[PET-OMAD-S (machine-learned potential)] Au2BiSe (space group R-3m, #166): VRH shear modulus G = 18.31 GPa, isotropic Young's modulus in the Voigt–Reuss–Hill (VRH) scheme = 51.41 GPa, elastic tensor component C11 = 119.7 GPa, elastic tensor component C12 = 64.56 GPa, elastic tensor component C13 = 85.44 GPa, elastic tensor component C33 = 95.63 GPa
[HSE06+D3(BJ)] C2H6N4Se2 (space group P21/c), +1.5% biaxial strain in the (001) plane, other dimensions held: calculated minimum direct band gap = 2.153 eV, hole effective mass (harmonic mean over directions) = 1.315 m_0, strain energy E_s = 0.611 meV atom⁻¹, mean in-plane stress σ_∥ (positive = tensile) = 0.535 GPa